Computed values

Hg3PI3 (Pm) / LDA / electron effective mass 0.10 m₀